Calculated properties

formula & space group & system & method & remark & result \\
\hline
MoPt$_{3}$ & P6$_{3}$/mmc & - & MACE-MPA-0 (machine-learned potential) & - & shear modulus (Hill average) 108.6 GPa; Young's modulus (Hill average) 287.1 GPa; elastic constant C11 438.7 GPa; elastic constant C12 201.6 GPa; elastic constant C13 175.5 GPa; elastic constant C33 438.8 GPa \\
Fe2Co & P-6m2 & (11-20) surface, 6.1 Å film & HSE & - & density of states within about 0.2 eV of the Fermi level 0.210 states/eV per atom; spin polarisation near the Fermi level -3.22 %; largest spin moment on one atom 3.245 μB \\
Ti$_{4}$Co$_{7}$Ge$_{6}$ & Im$\bar{3}$m & Sb dopant on a Ge site, 16.7% Sb doping & WC & - & density of states within about 0.4 eV of the Fermi level 0.882 states/eV per atom \\
KCu$_{2}$NbSe$_{4}$ & Pm & Cd dopant on a Cu site (site 2 of 2), 1 out of 8 & mBEEF & - & computed widest gap near the Fermi level 1.327 eV; computed gap between filled and empty levels 0.177 eV \\
melilite-type Sr$_{2}$CuSi$_{2}$O$_{7}$ & - & La dopant on a Sr site, 1 out of 8 & vdW-DF-C09 & - & net spin moment of the cell 3 μB; largest spin moment on one atom 0.510 μB \\
Ti$_{2}$SiMoC$_{4}$ & P3m1 & - & SG4 & - & density of states within about 0.4 eV of the Fermi level 0.302 states/eV per atom \\
YFe$_{2}$BSi(100) surface & I4mm & film thickness 5.6 Å & r²SCAN & doubtful & spin polarisation near the Fermi level 31.16 % \\
ZrTaCo4 & F-43m & - & HISS & - & density of states within about 0.4 eV of the Fermi level 0.452 states/eV per atom; spin polarisation near the Fermi level 41.75 %; largest spin moment on one atom 1.826 μB \\
Sb2S3 & - & sheet & HSE03 & - & ionization energy 5.85 eV \\
Ti4TaN4 & I4/m & (100) surface, 10.0 Å film & HISS & - & density of states within about 0.2 eV of the Fermi level 0.293 states/eV per atom \\
PtSnSe & - & (100) film, about 9 Å thick, with Si for the outermost Sn & HSE & - & computed smallest direct gap 0.661 eV \\
UO2F2 & R-3m & sheet, 4 layers & HSE06+D3(BJ) & - & computed smallest direct gap 5.009 eV; hole mass (harmonic mean over directions) 5.367 m_e \\
InSbSeTe$_{2}$ & R$\bar{3}$m & two-dimensional crystal, 2 layers thick & PBEsol+D3 & - & electron affinity 4.43 eV \\
Fe2Bi3SbF16 & Cm & - & PET-OMat-S (machine-learned potential) & - & bulk modulus 44 GPa \\
MoP$_{2}$ (molybdenum diphosphide) & Cmc2$_{1}$ & (100) surface plane, film thickness 7.8 Å & MS-PBEl & - & work function 4.11 eV \\
Na$_{2}$UO$_{4}$ (sodium monouranate) & Pbam & (100) surface plane, film thickness 8.5 Å & HSE & - & computed band gap 3.59 eV \\